Simulation summary

Compound  Symmetry  Method  Lowest zone-center optical phonon frequency (negative if imaginary) [cm⁻¹]
Hf2ZrC2N  P3m1, trigonal  DFT (r2SCAN)  110.4